DFT results

r2SCAN run on orthorhombic Cu2Se3Si(100) slab [Cmc2_1, no. 36], film 5.7 angstroms in thickness finished: computed band gap = 1.2 eV
r2SCAN run on monoclinic ordered MgGeS1.5Te1.5 [Cm, no. 8] finished: V/N = 26 A^3/atom
HSE06 run on monoclinic As2BiSeY4 [P2/m, no. 10] finished: average DOS within approximately ±0.4 eV of the Fermi level = 0.236 states/eV per atom
PBEsol run on Al3PAs2 [I-4m2], neutral Al vacancy (next to 4 As), 30-atom cell, from the pure elements (remark: doubtful) finished: E_form = 4.2 eV
r2SCAN run on orthorhombic ordered Sc0.25In0.5Al0.25N [Amm2, no. 38], Hf_Sc defect, 1 out of 4 finished: unit cell dimension a = 3.407 Å, b-axis length = 6.863 Å, unit cell dimension c = 9.588 Å, ⟨dNN⟩ (dopant site, 4-fold coordination) = 2.050 Å, volume change per atom = 0.936 %
r²SCAN+D3(BJ) run on monoclinic Hf2Se10Ti2V [C2/m, no. 12], 2D sheet, 1L finished: formation energy = -1.2 eV atom⁻¹
PBEsol run on Au4Ba3, (010)-oriented film, ~12 Å thick, outermost Au replaced by Cu finished: work function φ = 2.6 eV
PBEsol run on Hf2TiMoSi2 [P21/m] finished: min. optical phonon freq. at Γ (imag. as negative) = 95.37 1/cm
MS1 run on tetragonal F2MnS2Sr2 [P-4m2, no. 115], neutral Mn_Sr defect, calculated in a cell of 28 atoms finished: net spin magnetic moment per cell = 5 μ_B, maximum atom-resolved spin moment = 4.612 μ_B
HSE03+SOC run on orthorhombic Pt2Ti(010) slab [Immm, no. 71], film 7.5 angstroms in thickness finished: work function φ = 4.6 eV
WC run on rhombohedral In4P4SZn(11-20) slab [R3m, no. 160], film 4.1 angstroms in thickness finished: computed band gap = 1.8 eV
PBEsol run on ordered Sb2S0.5Se0.5Te2, 2D sheet (remark: doubtful) finished: CBM depth below vacuum = 4.1 eV